Compound	Space group	System	Functional	Third-order anharmonic force in classically sampled thermal configurations as a percent of the harmonic force	Percentage share of four-phonon interactions in the scattering of heat-conducting phonons	100 × κC/(κP + κC)
GeSiTe3	P-31m	for T = 300 K	r²SCAN+rVV10	20	7	5
MoLuO4Cl	P-1	for T = 300 K	r2SCAN	14	14	10
GeAs	R3m	for T = 300 K	r²SCAN+rVV10	15	10	0.00
ordered Mg0.5Zn0.5O	Pna2_1	for T = 600 K	r2SCAN	28	12	4
ordered BaTe0.5S0.5	R-3m	for T = 300 K	r²SCAN+rVV10	20	9	2
CaBa2Se3	P-3m1	for T = 600 K	r²SCAN+rVV10	26	16	7
SrGa2Te2Se2	Cccm	at 600 K	r²SCAN+rVV10	27	16	16
high-pressure clinoenstatite (MgSiO3)	C2/c	for T = 300 K	r2SCAN	13	6	5
Zr2Pr2O7	Fd-3m	for T = 300 K	r2SCAN	14	15	30
CeN	Fm-3m	at 300 K	r2SCAN	13	6	1
CeOCl	P4/nmm	for T = 600 K	r²SCAN+U	19	14	8
In2ScS4	Imma	for T = 300 K	r2SCAN	24	4	20
Al2Pd	Fm-3m	for T = 300 K	r2SCAN	21	11	2
In2TeSe2	I4_1md	for T = 600 K	r²SCAN+rVV10	29	33	17
CoMnP2O8	P2_1/m	for T = 600 K	r²SCAN+U	19	13	19
hexagonal WSi2	P6_222	for T = 300 K	r2SCAN	11	2	2
BiAlPt2Zr2	I-42d	for T = 600 K	r2SCAN	19	5	3
H-LaBO3	P21/m	at 300 K	r2SCAN	14	19	15
YMgScSe4	Imma	at 600 K	r²SCAN+rVV10	28	15	8
Fe2TeO6	P42/mnm	at 600 K	r²SCAN+U	19	7	8
Ba4Ir3TaO12	R-3m	at 600 K	r2SCAN	21	16	23
Fe4Sr2Ba2O11	Cmmm	for T = 300 K	r²SCAN+U	17	7	16
ZnSrPF	P4/nmm	for T = 600 K	r2SCAN	30	13	9
ZrLa2SrO6	R3	for T = 300 K	r2SCAN	15	4	7